Computed values

a cluster of 5 Al atoms on the bare TiC(100) surface (lowest heaped or upright form) was studied in r2SCAN+rVV10, where its shortest Al-Al distance within the cluster equals 2.71 Å, its shortest distance to a surface C atom equals 1.97 Å, its net Bader charge on the cluster equals 2.71 e, its net Hirshfeld spin moment on the cluster equals 0.0 μB and its adhesion energy against the free cluster frozen in this shape (positive if bound) equals 8.77 eV.